r2SCAN molecular dynamics predicts that the recoil ejection of H from the surface of Si(111), with one H on each top Si atom (kick 25° from the outward normal at a random open azimuth to the H atom, which has 1 H-Si bond to the surface and is outermost, 1.15 nm² cell at 0 K, one trajectory after a recoil of 3.886 eV) has a greatest force pulling the H back of 2.88 eV/Å, a rise of the H at the greatest force of 0.48 Å, an angle of its flight from the normal (as the H comes clear) of 52 degrees, a kinetic energy of its lateral motion (as the H comes clear) of 0.21 eV, a kinetic energy of the slab (as the H comes clear) of 0.02 eV and a largest displacement in the slab (as the H comes clear) of 0.09 Å.